Calculated properties

- Nb4Ag (No. 87), lattice fixed to that of Mo4Ag: SevenNet-l3i5 (machine-learned potential) bulk modulus B0 210 GPa